Calculated properties

With HSE06 on r2SCAN geometries, we obtain for an O atom (of a hydroxyl; neighbours Zn at 2.02 Å (which has 4 O), In at 2.15 Å (6 O), In at 2.46 Å (6 O); H at 0.969 Å; 0.97 Å from the defect) at interstitial H (charge +1; as a hydroxyl; nearest metals Zn at 2.4 Å, In at 2.6 Å, In at 2.7 Å, In at 2.8 Å and In at 2.8 Å) in amorphous InGaZnO4 (cooled at 3 K/ps) (remark: such values missed their lab check; a learned potential made the glass) an electric quadrupole coupling constant C_Q of the O-17 nucleus of -6.11 MHz and an electric-field-gradient (EFG) asymmetry η of 0.46.